First-principles data

Compound & Case & Method & Remark & Energy relative to 0.25 rutile TiO2 + 0.75 rutile SnO2 [meV per formula unit] \\
\hline
periodic stack of TiO$_2$ and SnO$_2$ (001) layers sharing one rutile lattice & period of 1 + 3 cation planes, relaxed to zero stress & r2SCAN+rVV10 & not checked against measurements & 67.0 \\